Calculations on V5Ru4Ni (P4/mmm, #123) with r2SCAN yield a reflectance (589 nm) of 63.55 %, a n at 589 nm of 4.984, an imaginary refractive index (589 nm) of 4.346, a n at 193 nm of 0.781 and an imaginary refractive index (193 nm) of 2.731.
With r2SCAN, we obtain for ordered TiP0.5Sb0.5 (P6_3/mmc, #194) (under uniaxial strain of -1% in the [11-20] direction) a reflectance (589 nm) of 43.10 %, a n at 589 nm of 3.135, an imaginary refractive index (589 nm) of 2.223, a n at 193 nm of 1.808 and an imaginary refractive index (193 nm) of 2.296.
Calculations on Sr3WSe6 (C2/m, #12) with PBEsol yield a reflectance (589 nm) of 21.09 %, a n at 589 nm of 1.769, an imaginary refractive index (589 nm) of 1.140, a n at 193 nm of 1.594 and an imaginary refractive index (193 nm) of 1.806.
With r2SCAN, we obtain for Pt5NiAu4 (P4/mmm, #123) a reflectance (589 nm) of 68.76 %, a n at 193 nm of 1.572 and an imaginary refractive index (193 nm) of 1.464.
Calculations on Nb2MoWSe8 (Pm, #6) (biaxially strained by +2% in the (001) plane, cell otherwise fixed) with r2SCAN+D3(BJ) (remark: doubtful: the cells may differ in a second way, such as a distortion that only some of them made, so their differences needn't come from the stated change) yield a reflectance (589 nm) of 35.47 %, a n at 589 nm of 3.818, an imaginary refractive index (589 nm) of 0.674, a n at 193 nm of 1.732 and an imaginary refractive index (193 nm) of 2.268.
With r2SCAN, we obtain for Ga2Al4As3Bi3 (P3m1) (on the lattice of Ga2Al4As3Sb3) a reflectance (589 nm) of 37.74 %, a n at 589 nm of 4.056, an imaginary refractive index (589 nm) of 0.704, a n at 193 nm of 1.118 and an imaginary refractive index (193 nm) of 2.512.
Calculations on tetragonal dimolybdenum nitride (under uniaxial strain of +2.4% in the [110] direction) with SCAN yield a reflectance (589 nm) of 55.87 %, a n at 589 nm of 4.154, an imaginary refractive index (589 nm) of 3.330, a n at 193 nm of 1.654 and an imaginary refractive index (193 nm) of 2.489.
Calculations on Ba2FePbS6 (P4/mmm, #123) with LDA yield a reflectance (589 nm) of 32.06 %, a n at 589 nm of 1.798, an imaginary refractive index (589 nm) of 1.660, a n at 193 nm of 1.612 and an imaginary refractive index (193 nm) of 1.563.